Simulation summary

Calculations on Au3Sn (Pmmn) with r2SCAN yield a volume of 19 Å³/atom.
Calculations on ZrWCoSi2 (I-4m2) (+3% biaxial strain in the (001) plane) with LDA yield a net magnetic moment of 0.1 μB/atom.
With HSE06, we obtain for AlCo2Sn2 (P-3m1) an elastic constant C33 of 262.9 GPa, an elastic constant C44 of 82.17 GPa, a Poisson's ratio (Hill average) of 0.288, a longitudinal speed of sound in a polycrystal of 5.469 km/s, a transverse speed of sound in a polycrystal of 2.983 km/s and an elastic Debye temperature of 397.0 K.
Calculations on Cr7Sn (I4/mmm) with SevenNet-0 (machine-learned potential) (remark: doubtful: it relaxed to a cell whose proportions differ from the given one's by over 8%) yield a bulk modulus of 183 GPa.